DFT-PBEsol predicts that W3TaMo2Al2 (space group Pmm2) has a DOS near E_F (about ±0.4 eV) of 0.363 states/eV per atom, an arithmetic mean of the Voigt and Reuss shear moduli of 136.3 GPa, a polycrystalline Young's modulus (Hill) of 345.0 GPa, a largest normal-mode wavenumber at the simulation cell's Brillouin-zone center of 354.1 1/cm, a ΔH_mix relative to W3Mo3Al2 (Pmm2) and W3Ta3Al2 (Pmm2) of -19.78 meV atom⁻¹ and a Poisson's ratio from the Hill-averaged bulk and shear moduli of 0.266.